{"formula": "CuSn2GaO4", "sg": "C2/m", "xc": "HSE06", "minimum first-shell coordination distance d_min of Ga [Å]": 1.920, "longest center-to-vertex distance in the Ga coordination polyhedron [Å]": 2.088}